DFT results

| Formula | Symmetry | Functional | Magnetic moment [μB per atom] |
|---|---|---|---|
| Ni2TaSi | P21 | DFT-r2SCAN | 0.00 |